H-covered Si(110) with one adatom bound to each topmost Si, etch step I2(g) → I (on a further Si) + I (on a further Si), with the surface's Si-Si parted, and Si-H formed (the first reaction of I2 near the Si-Si back bond of (*Si)(*SiH)2SiI), 1.25 nm² cell | transition-state theory on r2SCAN+rVV10 (remark: this method missed its lab check on barriers; a lower path may exist; another bond may react more easily) | log10 of the reaction rate per free site in s⁻¹ from the gas phase at 1 Torr and 25 °C -15.1 | log10 of the reaction rate per free site in s⁻¹ from the gas phase at 1 Torr and 250 °C -8.0 | log10 of the reaction rate per free site in s⁻¹ from the gas phase at 1 Torr and 600 °C -4.1 | log10 of the elementary-step rate constant in s⁻¹ from the adsorbed state at T = 25 °C -11.0 | log10 of the elementary-step rate constant in s⁻¹ from the adsorbed state at T = 250 °C -1.1 | log10 of the elementary-step rate constant in s⁻¹ from the adsorbed state at T = 600 °C 4.2
H/Ge(001)-(2×1), H-covered everywhere but the reaction site, reaction AsCl3(g) → AsCl2* + Cl* (dissociative adsorption) at the two atoms of one dimer (bare Ge and bare Ge), 2.56 nm² cell | transition-state theory on r2SCAN+rVV10 (remark: this method missed its lab check on barriers; a barrierless path may exist) | log10 of the reaction rate per free site in s⁻¹ from the gas at 1 Torr and 500 °C 4.5 | log10 k_ads→TS (k in s⁻¹) at 300 °C 11.9 | log10 k_ads→TS (k in s⁻¹) at 400 °C 11.9 | log10 k_ads→TS (k in s⁻¹) at 500 °C 12.0
a-SiO2 with 4.1 F atoms/nm², etch step (*O)SiF3 + CHF3(g) → *OCHF2 + SiF4(g) (CHF3 breaking the last Si-O back bond; once the site has reacted with 2 HF), at the Si that starts bonded to F at 1.56, F at 1.57, F at 1.57 and O at 1.60 Å, whose 1.60 Å bond breaks, 1.45 nm² cell | transition-state theory on r2SCAN+rVV10 (remark: this method missed its lab check on barriers; a lower path may exist; one patch of a glass that a learned potential made; one site of one small amorphous model; the surface is metastable, as it has a lower form) | log10 of the reaction rate per free site in s⁻¹ from the gas phase at 1 Torr and 25 °C -43.0 | log10 of the reaction rate per free site in s⁻¹ from the gas phase at 1 Torr and 250 °C -24.1 | log10 of the reaction rate per free site in s⁻¹ from the gas phase at 1 Torr and 600 °C -13.9 | log10 of the elementary-step rate constant in s⁻¹ from the adsorbed state at T = 25 °C -37.7 | log10 of the elementary-step rate constant in s⁻¹ from the adsorbed state at T = 250 °C -16.9 | log10 of the elementary-step rate constant in s⁻¹ from the adsorbed state at T = 600 °C -5.7
β-Si3N4(0001) with 6.0 NH2 and 6.0 NH per nm², reaction N-H* + InCp → N-In* + CpH (first ligand exchange), 1.50 nm² cell | transition-state theory on r2SCAN+rVV10 (remark: this method missed its lab check on barriers; the products lie above the transition state) | log10 of the reaction rate per free site (s⁻¹) from the gas phase at 1 Torr and 100 °C -7.8 | log10 of the reaction rate per free site (s⁻¹) from the gas phase at 1 Torr and 200 °C -6.0 | log10 of the reaction rate per free site (s⁻¹) from the gas phase at 1 Torr and 300 °C -4.7 | log10 of the reaction rate per free site (s⁻¹) from the gas phase at 1 Torr and 400 °C -3.8 | log10 surface reaction rate constant (s⁻¹, from the adsorbed state, 100 °C) -2.0 | log10 surface reaction rate constant (s⁻¹, from the adsorbed state, 200 °C) 0.9
bare zinc-blende ZnS(110), etch step HCl(g) → Cl (on 1 Zn) + H (on 1 S), with the surface's Zn-S parted (HCl splitting its H-Cl bond, starting over Zn and S), 1.22 nm² cell | transition-state theory on r2SCAN+rVV10 (remark: not checked against measurements; a lower path may exist) | log10 of the reaction rate per free site in s⁻¹ from the gas phase at 1 Torr and 25 °C 2.8 | log10 of the reaction rate per free site in s⁻¹ from the gas phase at 1 Torr and 250 °C 2.8 | log10 of the reaction rate per free site in s⁻¹ from the gas phase at 1 Torr and 600 °C 2.9 | log10 of the elementary-step rate constant in s⁻¹ from the adsorbed state at T = 25 °C 3.2 | log10 of the elementary-step rate constant in s⁻¹ from the adsorbed state at T = 250 °C 7.4 | log10 of the elementary-step rate constant in s⁻¹ from the adsorbed state at T = 600 °C 9.6
hydroxylated m-HfO2(-111) (2.3 terminal OH nm⁻², 2.3 bridging OH nm⁻²), reaction O-AlMe(OiPr)* + H2O → O-Al(OH)(OiPr)* + CH4 (co-reactant's ligand exchange; following O-H* + AlMe2(OiPr) → O-AlMe(OiPr)* + CH4; the grafted Al is bonded to one O and one OH of the surface), 1.31 nm² cell | transition-state theory on r2SCAN+rVV10 (remark: this method missed its lab check on barriers; a higher saddle may lie on the way; the barrier may be largely the molecule's release from another site) | log10 of the reaction rate per free site in s⁻¹ from the gas at 1 Torr and 400 °C -1.1 | log10 k_ads→TS (k in s⁻¹) at 100 °C -9.8 | log10 k_ads→TS (k in s⁻¹) at 200 °C -5.1 | log10 k_ads→TS (k in s⁻¹) at 300 °C -2.0 | log10 k_ads→TS (k in s⁻¹) at 400 °C 0.1
clean mixed-dimer InP(001)-2×4, reaction NH3(g) → NH2* + H* (dissociative adsorption; NH2 goes to the In atom and H to the P atom) at the two atoms of one dimer (bare In and bare P), 2.77 nm² cell | transition-state theory on rev-vdW-DF2//r2SCAN+rVV10 (remark: r2SCAN+rVV10 missed its lab check on barriers) | log10 of the reaction rate per free site (s⁻¹) from the gas phase at 1 Torr and 400 °C -1.1 | log10 of the reaction rate per free site (s⁻¹) from the gas phase at 1 Torr and 550 °C -0.4 | log10 of the reaction rate per free site (s⁻¹) from the gas phase at 1 Torr and 700 °C 0.2 | log10 surface reaction rate constant (s⁻¹, from the adsorbed state, 400 °C) 3.1 | log10 surface reaction rate constant (s⁻¹, from the adsorbed state, 550 °C) 4.7 | log10 surface reaction rate constant (s⁻¹, from the adsorbed state, 700 °C) 5.8
hexagonal wurtzite ZnO(0001) surface hydroxylated with 5.6 bridge-bonded OH per nm², reaction O-Sn(iPr)(NMe2)2* + H2O → O-Sn(iPr)(NMe2)(OH)* + HNMe2 (co-reactant's ligand exchange; following O-H* + Sn(iPr)(NMe2)3 → O-Sn(iPr)(NMe2)2* + HNMe2; the grafted Sn is bonded to one O and one OH of the surface), 1.08 nm² cell | transition-state theory on RPBE//r2SCAN+rVV10 (remark: r2SCAN+rVV10 missed its lab check on barriers; a higher saddle may lie on the way; a lower path may exist; the barrier may be largely the molecule's release from another site; the polar slab has an unscreened field) | log10 of the reaction rate per free site in s⁻¹ from the gas at 1 Torr and 200 °C 0.7 | log10 of the reaction rate per free site in s⁻¹ from the gas at 1 Torr and 300 °C 0.9 | log10 of the reaction rate per free site in s⁻¹ from the gas at 1 Torr and 400 °C 1.1 | log10 k_ads→TS (k in s⁻¹) at 100 °C 5.6 | log10 k_ads→TS (k in s⁻¹) at 200 °C 7.3 | log10 k_ads→TS (k in s⁻¹) at 300 °C 8.4
α-Al2O3(0001), hydroxylated, 15.3 bridging OH groups/nm², reaction W(CO)6 → W(CO)5* + CO (neutral ligand's displacement), 1.37 nm² cell | transition-state theory on ωB97M-V//r2SCAN+rVV10 (remark: not checked against measurements; a lower path may exist) | log10 of the reaction rate per free site in s⁻¹ from the gas at 1 Torr and 100 °C -14.1 | log10 of the reaction rate per free site in s⁻¹ from the gas at 1 Torr and 200 °C -10.9 | log10 of the reaction rate per free site in s⁻¹ from the gas at 1 Torr and 300 °C -8.7 | log10 of the reaction rate per free site in s⁻¹ from the gas at 1 Torr and 400 °C -7.2 | log10 k_ads→TS (k in s⁻¹) at 100 °C -7.6 | log10 k_ads→TS (k in s⁻¹) at 200 °C -3.2